DFT results

We ran HSE06+D3(BJ) on IF3 (iodine trifluoride) (Cmc21) (P = 4 GPa) and found that its average volume per atom is 15.1 Å³ per atom.

When NiZnAl4 (I41/amd) is calculated with BEEF-vdW, the average volume per atom is 16.5 Å³ per atom.